DFT results

- MgCo3Cr8O16 (space group P-4m2): PBE+U formation energy from the elements -2.3 eV/atom
- GeZrO3 (space group I4/m): DFT (LDA) electron effective mass 0.45 mₑ
- TaZrGe2 (space group Pmmm, no. 47): DFT-PBE polycrystalline shear modulus in the Voigt-Reuss-Hill approximation 58.87 GPa, VRH Young's modulus 153.5 GPa
- SnGe<sub>2</sub> (space group P-6m2), +1% biaxial strain in the (0001) plane: DFT-PBE lattice strain perpendicular to the (0001) planes -0.367 %